Calculated properties

Task: estimate the vdW-DF3-opt1 result for MgBeSe2 (Cm).
Answer: calculated minimum direct energy gap 2.818 eV

Task: estimate the PBEsol result for RbAg<sub>2</sub>RhF<sub>6</sub> (R-3) ((11-20)-plane biaxial strain: -0.8%) (remark: without LO-TO splitting).
Answer: ω<sub>max</sub>(Γ) 504 cm-1

Task: estimate the PBEsol result for Ag<sub>3</sub>AlIn<sub>2</sub>Te<sub>6</sub> (C2) (remark: doubtful: the gap is so narrow that the bands may be crossed or inverted).
Answer: calculated electronic band gap 0.04 eV

Task: estimate the HSE06+D3(BJ) result for CsTaOI3Br (P1).
Answer: enthalpy of formation -1.66 eV atom⁻¹

Q: What does HSE06+BSE give for Ca<sub>3</sub>Al<sub>2</sub>GaSi<sub>2</sub>NbO<sub>14</sub> (C2)?
A: The E<sub>B</sub> of the lowest-lying direct exciton is 1.518 eV, the spectral position of the lowest-energy bright exciton is 4.050 eV and the index of refraction n at a wavelength of 589 nm accounting for electron-hole attraction is 1.895.

Task: estimate the PBEsol result for BaSrZn<sub>2</sub>SiAl (P3m1).
Answer: minimum optical phonon frequency ω<sub>min</sub> at the Γ point (imaginary modes negative) 67.70 cm-1, 300 K lattice-scattering resistivity in the basal plane 40.76 uOhm cm, phonon contribution to the c-axis resistivity at 300 K 482.3 uOhm cm, electron-phonon mass enhancement parameter λ 0.630 and mean free path of electrons at 300 K 3.757 nm

Q: What does r²SCAN give for Pb3S2Br2 (C2/m)?
A: The average high-frequency dielectric constant is 6.566 and the isotropically averaged refractive index n(λ → ∞) is 2.562.

Task: estimate the WC result for CdGeN2 (I-42d).
Answer: minimum optical phonon frequency ω<sub>min</sub> at the Γ point (imaginary modes negative) 116.4 cm-1

Task: estimate the HSE06 result for Ba2RuRhSi2 (P-4m2) (remark: doubtful: it relaxed to a cell whose proportions differ from the given one's by over 8%).
Answer: DOS near E<sub>F</sub> (about ±0.2 eV) 0.642 states/eV per atom, G<sub>H</sub> 20.57 GPa, E<sub>VRH</sub> 50.46 GPa, C11 136.3 GPa, C12 32.90 GPa and C13 8.57 GPa

Q: What does MS0 give for NbRu<sub>5</sub> (P-62m)?
A: The calculated electronic band gap is 0.00 eV.

Task: estimate the AM05 result for ZrTiMo<sub>2</sub>N<sub>2</sub> (Pm).
Answer: DOS near E<sub>F</sub> (about ±0.2 eV) 0.570 states/eV per atom

Q: What does PET-OMat-S (machine-learned potential) give for TaRu3Ge2 (P4/mmm) (remark: without LO-TO splitting)?
A: The ω<sub>max</sub>(Γ) is 252 cm-1.

Task: estimate the PBEsol result for Ge3SiO8 (C2/m).
Answer: calculated electronic band gap 2.24 eV

Task: estimate the PBEsol result for LiCuGa2Se4 (I-42m) (-0.5% uniaxial strain along [100]) (remark: without LO-TO splitting).
Answer: ω<sub>max</sub>(Γ) 387 cm-1

Q: What does N12 give for AuAlS2 (I-42d)?
A: The enthalpy of formation is -0.48 eV atom⁻¹.

Task: estimate the HSE12 result for La<sub>4</sub>S<sub>2</sub>TeSeH<sub>4</sub> (C2/m).
Answer: electron band mass 0.32 mₑ

Task: estimate the HSE06+D3(BJ) result for V3S2 (I4/mmm) (remark: doubtful: it relaxed to a cell whose proportions differ from the given one's by over 8%).
Answer: C33 173.9 GPa, C44 71.04 GPa and ν<sub>H</sub> 0.186

Q: What does r²SCAN give for InBiTe<sub>2</sub> (R3m) (remark: without LO-TO splitting)?
A: The ω<sub>max</sub>(Γ) is 124 cm-1.

Q: What does r²SCAN give for CdHg2Zn2Te5 (I-4m2)?
A: The enthalpy of formation is -0.40 eV atom⁻¹.

Task: estimate the r2SCAN+D3(BJ) result for AgAlCOCl<sub>4</sub> (P-1).
Answer: maximum zone-centre vibrational frequency of the computational cell 2197 cm-1

Task: estimate the GFN1-xTB (tight binding) result for SnGe<sub>3</sub>Si<sub>6</sub> (Imm2) (+3% biaxial (100) strain at constant perpendicular cell length).
Answer: E(ε) − E(0) 21.63 meV atom⁻¹ and avg. in-plane stress (+ = tension) 4.456 GPa

Q: What does optB86b-vdW give for PtPdSe<sub>4</sub> (P2<sub>1</sub>/c) (remark: doubtful: it includes the strain energy of another functional's geometry)?
A: The enthalpy of formation is -0.23 eV atom⁻¹.

Task: estimate the r²SCAN result for PdAg<sub>2</sub>I<sub>6</sub> (P-31m).
Answer: D<sub>calc</sub> 6.242 g/cm3, mean nearest-neighbour distance 2.808 Å, cell parameter a 7.086 Å, c-axis lattice parameter 6.630 Å and average distance from the I site to its first coordination shell 2.759 Å

Task: estimate the MACE-MPA-0 (machine-learned potential) result for Sn<sub>4</sub>Se<sub>5</sub> (I4/m).
Answer: B<sub>0</sub> 36 GPa

Task: estimate the MACE-MPA-0 (machine-learned potential) result for VNi<sub>5</sub> (Cmmm).
Answer: minimum optical phonon frequency ω<sub>min</sub> at the Γ point (imaginary modes negative) 149.9 cm-1

Q: What does r²SCAN give for CdBeSSe (Pmn2<sub>1</sub>) (remark: without LO-TO splitting)?
A: The ω<sub>max</sub>(Γ) is 566 cm-1.

Task: estimate the PET-OMat-S (machine-learned potential) result for Fe<sub>2</sub>Zn<sub>2</sub>Ge (P-3m1).
Answer: enthalpy of formation 0.02 eV atom⁻¹

Task: estimate the HSE06 result for Si<sub>5</sub>GeSn<sub>4</sub> (I-4m2) (at 4 gigapascals).
Answer: cell parameter a 4.113 Å, c-axis lattice parameter 29.09 Å, D<sub>calc</sub> 4.643 g/cm3, mean nearest-neighbour distance 2.508 Å, min. Si–1NN distance 2.428 Å and maximum first-shell bond length around silicon 2.545 Å

Q: What does PBEsol+DMFT give for Mn<sub>2</sub>CoGe (F-43m)?
A: The maximum dynamically screened moment of a d shell in the paramagnetic state is 3.321 μ_B and the max. instantaneous d moment is 3.525 μ_B.

Task: estimate the r²SCAN result for Nb<sub>4</sub>CuAgAl<sub>6</sub> (C2/m).
Answer: D<sub>calc</sub> 6.100 g/cm3, mean nearest-neighbour distance 2.754 Å, cell parameter a 7.878 Å, b 7.785 Å, c-axis lattice parameter 6.558 Å and β angle of the conventional unit cell 107.4 deg

Task: estimate the r²SCAN result for RuPSe (P2<sub>1</sub>/c).
Answer: cell volume per atom 16.4 A^3/atom

Task: estimate the LDA result for WNbFe (Imma).
Answer: DOS near E<sub>F</sub> (about ±0.2 eV) 1.233 states/eV per atom, degree of spin polarisation around E<sub>F</sub> -9.73 % and maximum site-projected spin moment 1.058 μ_B